Computed values

rev-vdW-DF2 predicts that Fe5Co2Ni3 (P4/mmm) (remark: doubtful: it includes the strain energy of another functional's geometry) has an E_form of 0.0 eV atom⁻¹. PET-OMAD-S (machine-learned potential) gives KYAu10 (P6/mmm) an E_form of -0.3 eV atom⁻¹. LDA predicts that TiVGe2Si2 (F222) has an E_form of -0.5 eV atom⁻¹. GGA-PBEsol gives Fe7CoPtNi5 (P4mm) an E_form of 0.0 eV atom⁻¹. r²SCAN gives Pd2Co3Si10 (R-3m) an E_form of -0.3 eV atom⁻¹. GGA-PBE gives Al4NPSb2 (R3m) (remark: doubtful: it includes the strain energy of another functional's geometry) an E_form of -0.1 eV atom⁻¹. r²SCAN gives CdGePCl (P3m1) (remark: doubtful: it includes the strain energy of another functional's geometry) an E_form of 0.0 eV atom⁻¹. PET-OMat-S (machine-learned potential) predicts that Hf4N3 (I4/mmm) has an E_form of -1.6 eV atom⁻¹. GGA-PBEsol predicts that K5NBr2 (P4/mmm) (remark: doubtful: it includes the strain energy of another functional's geometry) has an E_form of -0.6 eV atom⁻¹. r²SCAN gives Rb2PbO2 (P212121) an E_form of -1.4 eV atom⁻¹. SevenNet-0 (machine-learned potential) predicts that Ca2Ga2O5 (Ima2) has an E_form of -2.4 eV atom⁻¹. GGA-PBEsol predicts that InGa4AlP6 (R3) has an E_form of -0.4 eV atom⁻¹.